Calculated properties

[PET-OMat-S (machine-learned potential)] Mn₃Ni in I4/mmm (remark: without LO-TO splitting): highest phonon wavenumber at q = 0 (without LO–TO splitting) = 257 cm^-1
[GGA-PBEsol] CdCrO₁₀Si₄ in P4/ncc (remark: without LO-TO splitting): highest phonon wavenumber at q = 0 (without LO–TO splitting) = 1260 cm^-1
[r²SCAN] Ba₂CoO₆Os in Fm3̄m (remark: not the ground state; without LO-TO splitting): highest phonon wavenumber at q = 0 (without LO–TO splitting) = 711 cm^-1
[PET-OMat-S (machine-learned potential)] Mo₅W₄ in P3̄m1 (remark: without LO-TO splitting): highest phonon wavenumber at q = 0 (without LO–TO splitting) = 240 cm^-1
[SevenNet-l3i5 (machine-learned potential)] BaCrLi₂O₄ in I4̄2m (remark: without LO-TO splitting): highest phonon wavenumber at q = 0 (without LO–TO splitting) = 623 cm^-1
[r²SCAN] Hf2FeIn in P4/mmm (remark: doubtful: it relaxed to a cell whose proportions differ from the given one's by over 8%; without LO-TO splitting): highest phonon wavenumber at q = 0 (without LO–TO splitting) = 176 cm^-1
[PET-OMAD-S (machine-learned potential)] Ta₃Zn₂Zr in Fmm2 (remark: without LO-TO splitting): highest phonon wavenumber at q = 0 (without LO–TO splitting) = 278 cm^-1
[rVV10] NbPt₄Se₈Te₂ in P3m1 (remark: without LO-TO splitting): highest phonon wavenumber at q = 0 (without LO–TO splitting) = 233 cm^-1
[MACE-MPA-0 (machine-learned potential)] Co₂Fe₅Pd in R3m (remark: without LO-TO splitting): highest phonon wavenumber at q = 0 (without LO–TO splitting) = 250 cm^-1
[PET-MAD-S 1.6 (machine-learned potential)] ordered TaW₀.₈Mo₀.₂ in P4/mmm (remark: without LO-TO splitting): highest phonon wavenumber at q = 0 (without LO–TO splitting) = 210 cm^-1
[PET-MAD-S 1.6 (machine-learned potential)] LaRu2Si in Cmcm (remark: without LO-TO splitting): highest phonon wavenumber at q = 0 (without LO–TO splitting) = 343 cm^-1
[PET-OMat-S (machine-learned potential)] ZrRuCoGa in F-43m (remark: without LO-TO splitting): highest phonon wavenumber at q = 0 (without LO–TO splitting) = 216 cm^-1